{"formula": "Na15SnGe8P", "sg": "Cmcm", "xc": "DFT (r2SCAN)", "effective hole mass along the crystallographic c axis [m_e]": 0.11, "a-axis hole effective mass [m_e]": 2.4, "hole effective mass along the b axis [m_e]": 3.2}
{"formula": "PtRhO4 (platinum rhodium oxide)", "sg": "P2/m", "xc": "DFT (r2SCAN)", "volume dependence of the magnetic moment, ∂ln m/∂ln V": 0.09, "bulk modulus B [GPa]": 223}
{"formula": "Y6PdSe5 (yttrium palladium selenide)", "sg": "C2/m", "xc": "DFT (r2SCAN)", "mean atomic volume [A^3/atom]": 24.2}
{"formula": "Ca3Cu3Zn", "sg": "Cmcm", "xc": "DFT (r2SCAN)", "electric field gradient V_zz at Zn [×10²¹ V/m²]": -3.77, "zinc electric field gradient (EFG) asymmetry parameter": 0.87, "Zn quadrupolar coupling magnitude [MHz]": 11.1, "highest-frequency Zn NQR line [MHz]": 3.01}
{"formula": "FeGa2S4", "sg": "I-42m", "xc": "DFT (r2SCAN)", "Ga–S nearest-neighbor distance [Å]": 2.29, "Fe–S nearest-neighbor distance [Å]": 2.32}
{"formula": "Y3NiZn", "sg": "Fmmm", "xc": "DFT (r2SCAN)", "ε″ (interband, 3 eV)": 11, "ε″ (interband, 5 eV)": 5.9}
{"formula": "MoRhPt", "sg": "I4mm", "xc": "DFT (r2SCAN)", "real part ε_1 of the complex permittivity for 633 nm light": -13, "Im(ε) at 633 nm": 36}
{"formula": "Sc-Ni-Bi compound Sc12Ni6Bi", "sg": "Im-3", "xc": "DFT (r2SCAN)", "ε″ (interband, 3 eV)": 13, "ε″ (interband, 5 eV)": 7.8}
{"formula": "C6H8KN5O2", "sg": "C2/c", "xc": "r2SCAN+rVV10", "∂E_g/∂p [meV/GPa]": -33.0, "calculated band-gap deformation potential dE_g/d ln V [eV]": 0.47, "calculated V(∂E_g^dir/∂V) [eV]": 0.40, "bulk modulus B [GPa]": 14.1}
{"formula": "Ti-Au-Sn compound Ti6AuSn", "sg": "Pm-3", "xc": "DFT (r2SCAN)", "remark": "metallic, and in good metals electrons carry most of the heat", "Pugh's ratio B/G": 1.71, "longitudinal wave speed c_L [km s⁻¹]": 5.60, "sound velocity v_T (shear mode) [km s⁻¹]": 3.21, "average sound velocity [km s⁻¹]": 3.57, "Debye temperature [K]": 412, "amorphous limit of the lattice thermal conductivity [W/mK]": 1.0}
{"formula": "HfZrTiNi3PdAs4", "sg": "Pm", "xc": "DFT (r2SCAN)", "Zr quadrupolar coupling magnitude [MHz]": 14.3, "highest-frequency Zr NQR line [MHz]": 4.26, "electric field gradient V_zz at Ti [×10²¹ V/m²]": -0.99, "titanium electric field gradient (EFG) asymmetry parameter": 0.94, "Ti quadrupolar coupling magnitude [MHz]": 5.91, "highest-frequency Ti NQR line [MHz]": 1.15}
{"formula": "TlSr2OsO6", "sg": "P1", "xc": "r2SCAN shifted to the HSE06 gap", "calculated excess of the optical onset over the energy gap [eV]": 0.10, "direct absorption onset at α = 10 μm⁻¹ [eV]": 1.10, "589 nm absorption coefficient due to k-conserving transitions [per μm]": 34, "ideal solar cell efficiency for a 0.5 μm thick absorber with direct absorption only [%]": 27.5}